Calculated properties

In6PSb2As3 (C2)
functional: DFT (LDA)
remark: doubtful: it includes the strain energy of another functional's geometry
energy relative to the composition-weighted average of In6PAs5 and In6PSb5 in their C222 forms: 10.70 meV atom⁻¹

In6PSb3As2 (No. 5)
functional: PBE0
energy relative to the composition-weighted average of In6PAs5 and In6PSb5 in their C222 forms: 9.189 meV atom⁻¹